Calculated properties

Crystal, Symmetry, System, Functional, N(E) within ~0.2 eV of E_F [states/eV per atom]
Al2BaGe2La(11-20), "P-3m1, No. 164", film thickness 4.3 Å, r2SCAN+SOC, 0.726